First-principles data

With r2SCAN+rVV10, we obtain for O-covered TiN(100) at a coverage of 11.2 O atoms/nm², starting from the clean surface (periodic surface cell, 0.71 nm² in area) (remark: a rebuilt layer, which a real surface needn't reach; from a provisional projection; the slab may be too thin) a mean ICOHP of the intact back bonds to N before the modification (surface Ti bonded to 2 O of the added atoms) of -3.40 eV and a mean ICOHP of the intact back bonds to N after the modification (surface Ti bonded to 2 O of the added atoms) of -5.28 eV.

With r2SCAN+rVV10, we obtain for the otherwise clean (10-10) surface of β-Si<sub>3</sub>N<sub>4</sub> at an adsorbed HCl coverage of 4.5 nm⁻² (periodic surface cell, 1.32 nm² in area) (remark: a rebuilt layer, which a real surface needn't reach; from a provisional projection) a mean ICOHP of the intact back bonds to N before the modification (surface Si bonded to 1 Cl of the added atoms) of -9.27 eV and a mean ICOHP of the intact back bonds to N after the modification (surface Si bonded to 1 Cl of the added atoms) of -8.11 eV.

With r2SCAN+rVV10, we obtain for AlN(10-10), with one OH on each top Al and one H on each top N, after adsorbing 2.2 HF per nm² (periodic surface cell, 0.93 nm² in area) (remark: a rebuilt layer, which a real surface needn't reach; from a provisional projection; the starting surface has a lower form) a mean ICOHP of the intact back bonds to N before the modification (surface Al bonded to 1 F of the added atoms) of -5.43 eV and a mean ICOHP of the intact back bonds to N after the modification (surface Al bonded to 1 F of the added atoms) of -4.91 eV.

Calculations on initially bare cubic TaN(100), after replacing 5.2 N per nm² by 3 Cl each (0.77 nm² cell) with r2SCAN+rVV10 (remark: a rebuilt layer, which a real surface needn't reach; from a provisional projection; r2SCAN+rVV10's magnetism here may be an artefact; the slab may be too thin; the starting surface has a lower form) yield a mean ICOHP of the intact back bonds to N before the modification (lifted surface Ta bonded to 1 Cl of the added atoms) of -3.19 eV and a mean ICOHP of the intact back bonds to N after the modification (lifted surface Ta bonded to 1 Cl of the added atoms) of -4.21 eV.